DFT-r2SCAN run on AgSn7Ge16O48 (C2) finished: calculated density = 5.00 g/cm^3, decomposition energy (negative if stable) = 106 meV per atom, energy of cohesion = 4.77 eV/atom
DFT-r2SCAN run on Fe7 Ir1 (P6̄m2) finished: calculated density = 9.63 g/cm^3, decomposition energy (negative if stable) = 184 meV per atom, energy of cohesion = 4.88 eV/atom, DOS at E_F = 0.76 per eV per atom